| Formula | Space group | Method | Minimum optical phonon frequency ω_min at the Γ point (imaginary modes negative) [cm-1] |
|---|---|---|---|
| rhombohedral WMo4 | R-3m, rhombohedral | r2SCAN meta-GGA | 178.4 |